## Na and In co-doped wurtzite ZnO (16.7% and 16.7% of cation sites, respectively), zero external stress, random alloy modelled by one Zn32Na8In8O48 SQS
HSE06 results
remark: not checked against measurements
lattice constant a: 3.366 Å
lattice parameter c: 5.317 Å